crystal	space group	system	method	remark	surface energy γ [J/m²]
orthorhombic Ga5 P3 Sb2	Imm2, orthorhombic	(100) face, 8.1 Å slab	PET-OMat-S (machine-learned potential)	-	0.52
orthorhombic Ca3 In1 N3	Cmcm, orthorhombic	(001) face, 5.0 Å slab	r2SCAN meta-GGA	-	0.66
tetragonal As4 Ga2 Mg1 Si1	I-42m, tetragonal	(100) face, 8.7 Å slab	r2SCAN meta-GGA	-	1.30
monoclinic C3 Sc2 W2	C2/m, monoclinic	(001) face, 10.3 Å slab	DFT (PBEsol)	-	2.42
tetragonal Ba1 Ga1 Pd2 Sb1	P4/nmm, tetragonal	(100) face, 6.9 Å slab	DFT (PBEsol)	-	0.88
tetragonal Hf1 O6 Sc1 Ta1	P4<sub>2</sub>nm, tetragonal	(100) face, 7.2 Å slab	MACE-MPA-0 (machine-learned potential)	-	1.07
rhombohedral Cu3 Pt1	R-3m, rhombohedral	(11-20) face, 6.6 Å slab	N12	doubtful: it includes the strain energy of another functional's geometry	1.81
orthorhombic Ga2 Ru1	Fddd, orthorhombic	(001) face, 13.0 Å slab	HSE06 hybrid DFT	doubtful: it includes the strain energy of another functional's geometry	1.94